Simulation summary

compound  space group  case  theory  remark  total spin population on the Mg atoms [electrons]  total spin population on the Na atoms [electrons]  total spin population on the O atoms [electrons]
MgO  Fm-3m  Na on Mg's site next to Na on Mg's site, charge 0, spin 1, about D2h symmetry  DD-PBE0 on HSE06 geometries  HSE06, which gave the structure, may spread the hole too far  -0.04  0.02  2.02